First-principles data

formula & case & functional & remark & log10 θ$_{eq}$ of the intact molecule at 250 °C, neglecting reactions \\
\hline
methylated amorphous SiO$_2$ with 2.8 Si-CH$_3$/nm² and 1.4 OH/nm² (model of SiOCH) & MoO2Br2 adsorbed, 1.45 nm² cell, gas at 10 Pa & transition-state theory on optB88-vdW//r²SCAN+rVV10 & not checked against measurements; one patch of a glass that a learned potential made; the slab may have a lower form & -6.2 \\
amorphous Si$_3$N$_4$ with 4.3 NH$_2$ and 4.3 NH per 100 Å² of surface & HfCl4 adsorbed on a full inhibitor layer of butylamine (bound by BuNH2 → C4H11N*; 1.7 per nm²), less one molecule per cell,, 1.16 nm² cell, gas at 10 Pa & transition-state theory on HSE06-D3(BJ)//r²SCAN+rVV10 & not checked against measurements; one patch of a glass that a learned potential made; the slab has a lower form; with estimated vibrations & 0.0 \\